DFT results

Task: estimate the rev-vdW-DF2 result for the reaction Si2H6* → SiH3SiH2* + H* on Si-terminated CoSi2(111) precovered with 2.7 (Cp) per nm² (1.49 nm² cell) (remark: the barrier may be far too high, as the path may not begin at the reactant's lowest pose; the layer rearranges into a higher form than its reference, and a lower one may exist; the search may have missed a lower arrangement of the layer; DFT didn't follow the whole path).
Answer: Si-H separation at the saddle point for the dissociating bond 1.53 angstrom, modulus of the imaginary harmonic frequency of the transition structure on a rigid slab 35 1/cm, q_Bader(ads) at the TS -0.01 e and zero-point energy correction to the forward activation energy -0.03 eV

Task: estimate the rev-vdW-DF2 result for the reaction SiH3N(CH3)2* → SiH2N(CH3)2* + H* on Si-terminated tetragonal WSi2(112) precovered with 14.5 F per nm² (1.24 nm² cell) (remark: the layer has a lower arrangement that the search missed; the surface itself rearranges; the layer rearranges into a higher form than its reference, and a lower one may exist; may include a further rebuilding of the surface).
Answer: Si-H separation at the saddle point for the dissociating bond 1.81 angstrom, modulus of the imaginary harmonic frequency of the transition structure on a rigid slab 765 1/cm, q_Bader(ads) at the TS -0.24 e and zero-point energy correction to the forward activation energy -0.11 eV